DFT results

* Al2PAs in P3m1, biaxial ε∥ = -0.75%, (0001) plane: DFT-PBEsol volume 21.4 Å³/atom
* EuTl4Te3 in I4/mcm: PBE+U volume 34.5 Å³/atom
* PdAu in R-3m, under uniaxial strain of +1.2% in the [1-100] direction: rev-vdW-DF2 volume 16.4 Å³/atom
* TlAuNAs in R3m, at 3 GPa: DFT (LDA) volume 19.3 Å³/atom